DFT results

When mercury beryllium sulfide (Hg3BeS4) (I-42m) is calculated with r2SCAN, the bulk modulus is 67 GPa.
We ran r²SCAN+rVV10 on InSn2Bi (Pmmn) and found that its bulk modulus is 54 GPa.
When LiIn(CO3)2 (R-3) is calculated with r2SCAN, the bulk modulus is 76 GPa.
We ran r²SCAN+rVV10 on Cs3Bi7Se12 (Cm) and found that its bulk modulus is 32 GPa.
When rock-salt lead selenide is calculated with r²SCAN+rVV10, the bulk modulus is 54 GPa. When it is measured, the bulk modulus is 54 GPa (clausthalite).
When rubidium zinc bromide (RbZnBr3) (P21) is calculated with r2SCAN, the bulk modulus is 9 GPa.
When dysprosium chromium selenide (DyCrSe3) (Pnma) is calculated with r²SCAN+rVV10, the bulk modulus is 72 GPa.
We ran r2SCAN on scandium titanium nitride (ScTiN) (Pnma) and found that its bulk modulus is 129 GPa.